Task: estimate the linear response in PBEsol result for TlCu4Se3 (P4/mmm).
Answer: total EPC strength 0.26

Task: estimate the r2SCAN+rVV10 result for H2 O2 Sn1 (Fdd2).
Answer: E_f -1.14 eV atom⁻¹
When H2 O2 Sn1 (phase not stated) is measured, the formation enthalpy is -561.1 kJ/mol, or -1.163 eV/atom (298 K).

Q: What does phonons alone in r2SCAN, at 300 K give for Be1 Mg1 Pt2 (P4/mmm)?
A: The electron mean free path λ at 300 K (r2SCAN) is 29.7 nm.

Task: estimate the r2SCAN meta-GGA result for Ga1 Hg2 Mg3 (Pmma).
Answer: crystallographic density D_x 7.55 g/cm³, decomposition energy (negative if stable) 26 meV/atom, cohesive energy 1.66 eV atom⁻¹ and density of states at the Fermi level 0.31 per eV per atom

Task: estimate the HSE06 hybrid DFT result for ordered Mg0.5Zn0.5ThN2 (Pmc21).
Answer: calculated E_g (direct) 1.52 eV

Task: estimate the r2SCAN+rVV10 result for Br1 Cl1 K1 (I4/mmm).
Answer: total magnetic moment per atom 0.00 Bohr magnetons per atom

Q: What does r2SCAN, averaged at 300 K give for N2 S2 Sn1 Th2 (R-3m)?
A: The avg. m_h* is 0.60 m0.

Q: What does HSE06 hybrid DFT give for NbOBr2 (niobium oxide dibromide) (Imm2)?
A: The calculated E_g (direct) is 2.00 eV.

Task: estimate the r2SCAN meta-GGA result for As2 K2 Pd1 (Cmcm).
Answer: total magnetic moment per atom 0.00 Bohr magnetons per atom

Task: estimate the r2SCAN+rVV10 result for As1 Br1 Cd1 Hg1 (Pmma).
Answer: E_f -0.42 eV atom⁻¹

Q: What does r2SCAN meta-GGA give for As1 Li1 Mn1 Ta1 (F-43m)?
A: The E_f is -0.11 eV atom⁻¹.

Task: estimate the r2SCAN, of the electrons alone result for 6R-lead iodide.
Answer: optical birefringence 0.310 and real part of the refractive index 2.346
As measured, PbI2 (P-3m1) has a refractive index of 2.7.